First-principles data

r2SCAN + transition-state theory with r2SCAN vibrations gives the Si vacancy on Rh-terminated Pnma Rh2Si(100) (ideal bulk truncation, energetically most favorable termination) (remark: this method missed its lab check on pure metals' adatoms) a log10 of the defect diffusivity along [010] in cm²/s at 300 °C of -15.9, a common logarithm of the surface mass-transport product δD (cm³/s) for diffusion along [010] in stoichiometric material at 100 °C of -40.4, a common logarithm of the surface mass-transport product δD (cm³/s) for diffusion along [010] in stoichiometric material at 300 °C of -30.0 and a common logarithm of the surface mass-transport product δD (cm³/s) for diffusion along [010] in stoichiometric material at 400 °C of -27.1.
RPBE + transition-state theory with r2SCAN vibrations predicts that the Ni adatom on Al-terminated D513 Ni2Al3(10-10) (ideal cut, lowest-energy termination) (remark: the same calculation in r2SCAN missed its lab check on pure metals' adatoms; a lower form of the defect may exist) has a log10 of the defect diffusivity along [010] in cm²/s at 300 °C of -9.2, a common logarithm of the surface mass-transport product δD (cm³/s) for diffusion along [010] in stoichiometric material at 100 °C of -32.6, a common logarithm of the surface mass-transport product δD (cm³/s) for diffusion along [010] in stoichiometric material at 300 °C of -24.3 and a common logarithm of the surface mass-transport product δD (cm³/s) for diffusion along [010] in stoichiometric material at 400 °C of -22.0.
PBEsol + transition-state theory with r2SCAN vibrations gives the Cu adatom on fcc Cu(110) (ideal cut) (remark: the same calculation in r2SCAN missed its lab check) a log10 of the defect diffusivity along [-110] in cm²/s at 300 °C of -5.1, a log10 of the mass-transfer surface diffusivity δs·Ds in cm^3/s along [-110] at 100 °C of -19.7, a log10 of the mass-transfer surface diffusivity δs·Ds in cm^3/s along [-110] at 300 °C of -16.2 and a log10 of the mass-transfer surface diffusivity δs·Ds in cm^3/s along [-110] at 400 °C of -15.2.
RPBE + transition-state theory with r2SCAN vibrations predicts that the Si adatom on Hf/Si-terminated FeB-type HfSi(110) (ideal cut) (remark: the same calculation in r2SCAN missed its lab check on pure metals' adatoms; another, rearranged cut of this plane is lower; this ideal face wouldn't be stable in equilibrium) has a log10 of the defect diffusivity perpendicular to [001] in cm²/s at 300 °C of -13.0.
PBEsol + transition-state theory with r2SCAN vibrations predicts that the Ni adatom on Si-terminated fluorite NiSi2(111) (ideal bulk truncation, energetically most favorable termination) (remark: the same calculation in r2SCAN missed its lab check on pure metals' adatoms; a lower path may exist; this ideal face wouldn't be stable in equilibrium) has a lg D_defect (D in cm²/s, 300 °C) of -16.2.
RPBE + transition-state theory with r2SCAN vibrations gives the Al adatom on Au-terminated fluorite AuAl2(100) (ideal cut, lowest-energy termination) (remark: the same calculation in r2SCAN missed its lab check on pure metals' adatoms; its lowest form is 2 × Al vacancy plus 3 × Al adatom; may not be converged with the cell's size; this ideal face wouldn't be stable in equilibrium) a lg D_defect (D in cm²/s, 300 °C) of -8.9.
r2SCAN + transition-state theory with r2SCAN vibrations gives the aluminum adatom on the aluminum-terminated (001) face of AuAl (P21/m) (ideal truncation of the bulk, most favorable termination, lattice angle β = 92°) (remark: this method missed its lab check on pure metals' adatoms; its lowest form is Al on Au's site plus Au adatom; may include the magnetism of the slab's underside; this ideal face wouldn't be stable in equilibrium) a log10 of the defect diffusivity perpendicular to [010] in cm²/s at 300 °C of -7.4.
r2SCAN + transition-state theory with r2SCAN vibrations predicts that the Cu vacancy on Al-terminated C2/m CuAl(11-1) (top atoms shifted to the lowest form found in the cut's own cell, cell with β = 125°) (remark: this method missed its lab check on pure metals' adatoms; a lower path may exist; another, rearranged cut of this plane is lower; this form of the face wouldn't be stable in equilibrium) has a log10 of the defect diffusivity perpendicular to [1-10] in cm²/s at 300 °C of -16.4.
r2SCAN + transition-state theory with r2SCAN vibrations gives interstitial Si in TiSi (Pnma) (remark: this method missed its lab check on diffusion in compounds) a log10 Dd ∥ b (defect diffusivity in cm²/s, T = 300 °C) of -15.4.
PBEsol + transition-state theory with r2SCAN vibrations predicts that a single Ta adatom on the Si-terminated (10-10) surface of C40-TaSi2 (top atoms rearranged into the most stable geometry found in the bulk-terminated surface cell) (remark: the same calculation in r2SCAN missed its lab check on pure metals' adatoms; its lowest form is Ta on Si's site plus Si adatom; a lower path may exist; this form of the face wouldn't be stable in equilibrium) has a log10 of the defect diffusivity perpendicular to [010] in cm²/s at 300 °C of -21.0, a log₁₀ δD (surface mass transport, cm³/s, 100 °C, across [010], stoichiometric) of -59.9, a log₁₀ δD (surface mass transport, cm³/s, 300 °C, across [010], stoichiometric) of -42.2 and a log₁₀ δD (surface mass transport, cm³/s, 400 °C, across [010], stoichiometric) of -37.3.
PBEsol + transition-state theory with r2SCAN vibrations gives a Si vacancy in orthorhombic calcium monosilicide (Cmcm) (remark: the same calculation in r2SCAN missed its lab check on diffusion in compounds) a log10(D_defect,c / cm² s⁻¹) at 300 °C of -7.4.
RPBE + transition-state theory with r2SCAN vibrations gives a missing aluminum atom on the D022 Al3Hf(112) surface terminated by aluminum (top atoms rearranged into the most stable geometry found in the bulk-terminated surface cell) (remark: the same calculation in r2SCAN missed its lab check on pure metals' adatoms; its lowest form is Hf vacancy plus Hf on Al's site) a log10 of the defect diffusivity perpendicular to [11-1] in cm²/s at 300 °C of -9.8, a log₁₀ δD (surface mass transport, cm³/s, 100 °C, across [11-1], stoichiometric) of -32.5, a log₁₀ δD (surface mass transport, cm³/s, 300 °C, across [11-1], stoichiometric) of -24.6 and a log₁₀ δD (surface mass transport, cm³/s, 400 °C, across [11-1], stoichiometric) of -22.4.